DFT results

Sn3Ti10Sb3 (10-12) (#189) by r2SCAN+rVV10 -> surface energy per unit area 1.41 J/m²
ScInS3 (Fddd), (311) surface by r²SCAN -> surface energy per unit area 0.48 J/m²
ordered Mg0.5Cd0.5Te (01-15) (#160) by r2SCAN+rVV10 (remark: may be polar) -> surface energy per unit area 0.55 J/m²
OsNiLa2O6 (1 1 1) (#14) by r²SCAN -> surface energy per unit area 1.26 J/m²
Al2Co2Si (0001) (#164), NSP calculation by r²SCAN -> surface energy per unit area 1.99 J/m²
Au6Ca2Si3 (11-20) (#167) by r²SCAN -> surface energy per unit area 0.82 J/m²
Y2AsSe (10-17) (#166) by r²SCAN -> surface energy per unit area 0.93 J/m²
InHo3N (1 1 0) (#221) by r²SCAN -> surface energy per unit area 1.52 J/m²
SrSHI (0 1 3) (#62) by r2SCAN+rVV10 -> surface energy per unit area 0.32 J/m²
Zr3Lu4O12 (1 -2 0) (#2) by r²SCAN -> surface energy per unit area 1.15 J/m²
Co7Fe9 (1 0 0) (#221) by r²SCAN -> surface energy per unit area 3.02 J/m²
RuTa2 (1 1 0) (#139) by GGA-PBEsol -> surface energy per unit area 2.79 J/m²